Task: estimate the DFT-LDA result for a (100)-oriented surface of PtNiSi2 [Pmn2_1] (3.5 Å thin film) (remark: doubtful: it includes the strain energy of another functional's geometry).
Answer: γ_surf 1.92 J/m^2

Q: What does PBEsol+D3 give for a (001)-oriented surface of CdSe2O5 [C2/c] (10.4 Å thin film) (remark: doubtful: it includes the strain energy of another functional's geometry)?
A: The γ_surf is 0.43 J/m^2.

Task: estimate the r²SCAN result for the (010) surface of In3Al2GaN6 [Cm] (5.0 Å film).
Answer: γ_surf 1.79 J/m^2

Q: What does GGA-PBE give for a (100)-oriented surface of Zr3Ga2 [P4/mbm] (3.7 Å thin film)?
A: The γ_surf is 1.98 J/m^2.